RPBE ΔSCF on r²SCAN+rVV10 geometries run on clean Cu(111), surface Cu atom (bonded to 9 Cu, and to In of the adsorbate; level with the adsorbate-free surface's top heavy atom; one of 3 alike) beside reacted InMe3 (split into CH3In (on Cu) and 2 × CH3 (on Cu)), surface coverage 1.14 nm⁻² (remark: its lab check passed, but had no case like this; other products may be lower) finished: Cu 2p3/2 XPS peak position on a Fermi-referenced binding-energy scale calibrated with one measured line = 932.90 eV, Cu 2p3/2 binding energy shift relative to the substrate peak = 0.09 eV